DFT results

Compound & Case & Theory & Final N$_{vac}$(S) & Final N$_{vac}$(W) & Number of displaced atoms remaining (interstitial, off-site or antisite) & Number of replacement atoms (excluding antisites) & Final displacement of the primary knock-on atom [Å] \\
\hline
WS$_{2}$ & primary knock-on tungsten atom, 2H, bonded to 6 S, 150-atom periodic cell, 0 K, lattice optimised with r2SCAN+rVV10, PKA direction about 3° off a bond, pointed at that neighbour, 3° from the closest bond, 130° off the c axis, path 0.1 Å from the S atom lying 2.4 Å ahead, E$_{R}$ = 27.1 eV (single run) & r2SCAN molecular dynamics & 1 & 0.00 & 3 & 0.00 & 3.5 \\